Calculated properties

Compound & Case & Theory & Remark & Result \\
\hline
H loss from cyclo[CH(O)CHCH$_{2}$CHCHCH]* to the surface, giving cyclo[CCH(O)CHCH$_{2}$CHCH]* + H*, on Ir(211) & - & harmonic transition-state theory on r2SCAN+rVV10//rev-vdW-DF2 & the same calculation in rev-vdW-DF2 missed its lab check on barriers & log10 k$_{f}$(200 °C) in s⁻¹ 5.2; log10 k$_{f}$(300 °C) in s⁻¹ 6.6; log10 k$_{f}$(400 °C) in s⁻¹ 7.5; log10 of the backward rate constant in site⁻¹ s⁻¹ at 300 °C and unit coverages 4.5 \\
the aqueous cleavage of the Ti-N bond of Ti(OH)3-NH2 (a cluster model of the oxidised surface of a nitride of Ti) by HF with H3O⁺ & 3 further explicit waters, etchant at 1 mol/L, its parts already together, a path on which the metal first binds the new group & ωB97M-V/SMD//B3LYP-D4 & this method missed its lab check; includes the metal's uptake of water; the metal may hold too few waters & reactant complex (RC) electronic energy relative to infinitely separated reactants -132.7 kJ mol⁻¹; ΔE$_{elec}$ of TS1 (Ti–F formation, 2 H transfers) vs. separated reactants -99.4 kJ mol⁻¹; electronic energy of the pre-cleavage intermediate bearing a new non-water ligand on the metal, referenced to the free reactants -168.4 kJ mol⁻¹; electronic energy ΔE$_{el}$ of the second TS (H transfer with rupture of the Ti–N bond) referenced to the infinitely separated reactants -120.4 kJ mol⁻¹; electronic energy of the exit-channel complex relative to the separated-reactant asymptote -167.2 kJ mol⁻¹ \\
amorphous SiO$_{2}$ with 4.1 OH/nm² & reaction C6H15OSi* + H* → C6H16OSi at a full inhibitor layer of (tert-butyl)(dimethylamino)dimethylsilane (bound by SiMe2(tBu)(NMe2) + H* → SiC6H15* + C2H7N; 2.1 per nm²), 1.45 nm² cell & HSE06-D3(BJ)//r2SCAN+rVV10 & r2SCAN+rVV10 missed its lab check on layers' densities and losses; one patch of a glass that a learned potential made; the slab has a lower form & reaction energy to the separated products 2.59 eV \\
free pair of neutral calcium and tellurium atoms & lowest electronic state found, classical scattering by the repulsive part of the potential, by centre-of-mass energy & scalar-relativistic Hartree-Fock & not checked against measurements & momentum transfer cross-section σ$_{mt}$ at a collision energy of 100 eV 5.09 Å²; momentum transfer cross-section σ$_{mt}$ at a collision energy of 300 eV 2.96 Å²; momentum transfer cross-section σ$_{mt}$ at a collision energy of 1000 eV 1.47 Å²; momentum transfer cross-section σ$_{mt}$ at a collision energy of 3000 eV 0.725 Å² \\
bare anatase TiO2(101) & ordered monolayer of the phosphonic acid C12H27O3P (R-PO(OH)2 → RPO3H* + H*, R = dodecyl, H* on a surface anion) & optB88-vdW on rev-vdW-DF2 geometries & this kind of calculation missed its lab check; at one density or more, protons moved, so the layer isn't quite the equation's product & grafting density σ with minimum energy per molecule (σ = 2.58, 3.45 or 5.17) 2.58 molecules/nm² \\
gaseous AsH2(SH)⁻ & doublet, anion of: (sulfanyl)arsine & ωB97X-D3(BJ) & - & vibrational zero-point energy 0.597 eV; lowest vibrational frequency in the harmonic approximation 102 1/cm; highest harmonic frequency ω$_{max}$ 2743 1/cm \\
Si-doped CaTiO$_{3}$ perovskite (1 Si replacing Ti per 8 f.u.) & stress-free, space group P-1, pseudocubic axes a ≤ b ≤ c, single domain at 0 K and fixed strain & PBEsol & the same calculation in r2SCAN+rVV10 missed its lab check; r2SCAN+rVV10 overestimates undoped CaTiO3's permittivity & c-axis relative permittivity between −1 and +1 MV/cm 139; change in c-axis polarization from 0 to 1 MV/cm 12.18 μC/cm²; charged energy density for a c-axis field of 1 MV/cm 4.80 J/cm³ \\
additional aluminum atom in the amorphous MgAl$_{2}$O$_{4}$ matrix & charge 0, mean over cells & r2SCAN+rVV10 on r2SCAN geometries & not checked against measurements; a learned potential made the glass; charge or spin leaves the guest in some cells & energy barrier to migrate 10 Å from the most stable site 2.29 eV \\
Si(100)-(2×1) surface with every surface dimer terminated by one H per atom & etch step (*O)2(*SiH)SiF + HF(g) + H2O(g) → (*O)2SiF2 + *SiH2 + H2O(g) (HF breaking the Si-Si dimer bond, with H2O as the proton's relay; O inserted in two of its back bonds), 1.18 nm² cell & r2SCAN+rVV10 & not checked against measurements & total adsorption energy of both molecules before reaction, negative if bound -0.88 eV; reaction energy at infinite separation of both reactants and products -1.99 eV; ΔE$_{rxn}$ (separated reactants → adsorbed products, before desorption) -2.23 eV; E$_{des}$ of the gaseous product 0.24 eV \\
the gas-phase dissociative electron attachment e⁻ + GaCl2(NSi2H6) → GaCl(NSi2H6) + Cl⁻ & - & ωB97M-V//ωB97X-D3(BJ) & not checked against measurements & thermochemical threshold at 0 K 0.68 eV \\
free pair of neutral cobalt and iridium atoms & lowest electronic state found, classical scattering by the repulsive part of the potential, Co striking Ir at rest, by laboratory energy & scalar-relativistic r2SCAN & not checked against measurements & nuclear stopping power per unit atomic number density at 131 eV 190 eV Å²; nuclear stopping power per unit atomic number density at 392 eV 377 eV Å²; nuclear stopping power per unit atomic number density at 1307 eV 740 eV Å²; nuclear stopping power per unit atomic number density at 3920 eV 1250 eV Å² \\
Al(C$_{2}$H$_{5}$)$_{2}$ on Al-terminated θ-CuAl$_{2}$(001) & - & RPBE//rev-vdW-DF2 & the same calculation in rev-vdW-DF2 missed its lab check & formation energy E$_{f}$ with respect to solid aluminum and gaseous CH$_{4}$ and H$_{2}$ 3.30 eV \\